{"compound": "UPd2Sn3", "space_group": "P6/mmm", "method": "PET-OMat-S (machine-learned potential)", "remark": "not the ground state", "G_VRH [GPa]": 21.74, "Young's modulus (Voigt–Reuss–Hill average) [GPa]": 59.88, "C11 [GPa]": 107.1, "C12 [GPa]": 62.97, "C13 [GPa]": 62.10, "C33 [GPa]": 148.5}
{"compound": "Ba1 Hg1 Zn2", "space_group": "R3m, rhombohedral", "method": "PET-MAD-S 1.6 (machine-learned potential)", "G_VRH [GPa]": 16.09, "Young's modulus (Voigt–Reuss–Hill average) [GPa]": 42.55, "C11 [GPa]": 67.23, "C12 [GPa]": 30.24, "C13 [GPa]": 27.42, "C33 [GPa]": 57.01}
{"compound": "Be1 Cd5 S5 Se1", "space_group": "Cm, monoclinic", "method": "PET-OMat-S+D3(BJ) (machine-learned potential)", "G_VRH [GPa]": 18.49, "Young's modulus (Voigt–Reuss–Hill average) [GPa]": 50.29, "ν (Hill average)": 0.360, "polycrystalline longitudinal sound velocity [km/s]": 4.212, "polycrystalline transverse sound velocity [km/s]": 1.969, "ΘD (elastic) [K]": 230.4}
{"compound": "Mn3 Nb1 Pd12", "space_group": "P4/mmm, tetragonal", "method": "SevenNet-0 (machine-learned potential)", "G_VRH [GPa]": 39.19, "Young's modulus (Voigt–Reuss–Hill average) [GPa]": 106.2, "C11 [GPa]": 154.6, "C12 [GPa]": 111.0, "C13 [GPa]": 107.1, "C33 [GPa]": 142.9}
{"compound": "BeZnTe2", "space_group": "I-42d", "method": "MACE-MPA-0 (machine-learned potential)", "G_VRH [GPa]": 27.83, "Young's modulus (Voigt–Reuss–Hill average) [GPa]": 71.67, "C11 [GPa]": 82.81, "C12 [GPa]": 43.79, "C13 [GPa]": 44.40, "C33 [GPa]": 76.26}
{"compound": "O3 S1 Sr4", "space_group": "P-43m, cubic", "method": "GGA-PBEsol", "G_VRH [GPa]": 8.38, "Young's modulus (Voigt–Reuss–Hill average) [GPa]": 23.94, "C11 [GPa]": 61.88, "C12 [GPa]": 51.82, "C44 [GPa]": 11.80}
{"compound": "Au1 I1 O2 Sr2", "space_group": "R-3m, rhombohedral", "method": "SevenNet-l3i5 (machine-learned potential)", "G_VRH [GPa]": 15.82, "Young's modulus (Voigt–Reuss–Hill average) [GPa]": 42.59, "C11 [GPa]": 75.24, "C12 [GPa]": 37.99, "C13 [GPa]": 27.54, "C33 [GPa]": 79.09}
{"compound": "Be1 Na2 P2 Sn1", "space_group": "P3m1, trigonal", "method": "SevenNet-l3i5 (machine-learned potential)", "G_VRH [GPa]": 19.52, "Young's modulus (Voigt–Reuss–Hill average) [GPa]": 50.71, "C11 [GPa]": 111.2, "C12 [GPa]": 44.18, "C13 [GPa]": 14.78, "C33 [GPa]": 50.03}
{"compound": "C2 Mo3", "space_group": "Cmcm, orthorhombic", "system": "lattice parameters set to Fe3C2 values", "method": "SevenNet-0 (machine-learned potential)", "G_VRH [GPa]": 73.39, "Young's modulus (Voigt–Reuss–Hill average) [GPa]": 210.8, "ν (Hill average)": 0.436, "polycrystalline longitudinal sound velocity [km/s]": 7.292, "polycrystalline transverse sound velocity [km/s]": 2.459, "ΘD (elastic) [K]": 407.5}
{"compound": "As1 Mg6 Pb1 Pd8", "space_group": "P2/m, monoclinic", "method": "PET-OMAD-S (machine-learned potential)", "G_VRH [GPa]": 24.13, "Young's modulus (Voigt–Reuss–Hill average) [GPa]": 67.24, "ν (Hill average)": 0.393, "polycrystalline longitudinal sound velocity [km/s]": 4.059, "polycrystalline transverse sound velocity [km/s]": 1.703, "ΘD (elastic) [K]": 227.8}
{"compound": "Ge2 Pt7 V1", "space_group": "I4/mmm, tetragonal", "method": "MACE-MPA-0 (machine-learned potential)", "G_VRH [GPa]": 63.75, "Young's modulus (Voigt–Reuss–Hill average) [GPa]": 172.4, "C11 [GPa]": 281.6, "C12 [GPa]": 188.7, "C13 [GPa]": 158.1, "C33 [GPa]": 212.9}
{"compound": "Ba1 O6 Te1 W1", "space_group": "P3, trigonal", "method": "GGA-PBEsol", "G_VRH [GPa]": 19.82, "Young's modulus (Voigt–Reuss–Hill average) [GPa]": 52.59, "C11 [GPa]": 113.5, "C12 [GPa]": 82.80, "C13 [GPa]": 27.84}
{"compound": "SrTlO6Br", "space_group": "P312", "method": "DFT-LDA", "G_VRH [GPa]": 35.34, "Young's modulus (Voigt–Reuss–Hill average) [GPa]": 94.05, "C11 [GPa]": 185.3, "C12 [GPa]": 116.8, "C13 [GPa]": 54.41}
{"compound": "Ga3 Mg2 Ni2", "space_group": "C2/m, monoclinic", "method": "PET-OMat-S (machine-learned potential)", "G_VRH [GPa]": 43.16, "Young's modulus (Voigt–Reuss–Hill average) [GPa]": 110.4, "ν (Hill average)": 0.279, "polycrystalline longitudinal sound velocity [km/s]": 4.981, "polycrystalline transverse sound velocity [km/s]": 2.759, "ΘD (elastic) [K]": 365.5}
{"compound": "Al4 Ni5 Ru1", "space_group": "P3m1, trigonal", "method": "PET-OMat-S (machine-learned potential)", "G_VRH [GPa]": 33.48, "Young's modulus (Voigt–Reuss–Hill average) [GPa]": 92.48, "C11 [GPa]": 213.5, "C12 [GPa]": 113.5, "C13 [GPa]": 83.83, "C33 [GPa]": 186.8}
{"compound": "ordered In0.8Al0.2P0.2Sb0.8", "space_group": "Imm2, orthorhombic", "method": "PET-OMAD-S (machine-learned potential)", "G_VRH [GPa]": 20.14, "Young's modulus (Voigt–Reuss–Hill average) [GPa]": 52.74, "ν (Hill average)": 0.309, "theoretical Vickers hardness (Hv, empirical model) [GPa]": 3.042, "polycrystalline longitudinal sound velocity [km/s]": 3.693, "polycrystalline transverse sound velocity [km/s]": 1.941}